ZnRb2AsH (P2_1/m, #11), (100) face, 13.4 Å slab
functional: r²SCAN
surface energy γ: 0.1 J/m2

CdHgTe2 (P3m1), (11-20) surface, 9.2 Å film
functional: r²SCAN
surface energy γ: 0.2 J/m2

barium copper antimonide BaCu2Sb2 (P4/nmm, #129), (100) face, 4.6 Å slab
functional: LDA
remark: doubtful: it includes the strain energy of another functional's geometry
surface energy γ: 0.7 J/m2

AuInBi (P63mc), (11-20) surface, 4.5 Å film
functional: PET-OMat-S (machine-learned potential)
surface energy γ: 0.4 J/m2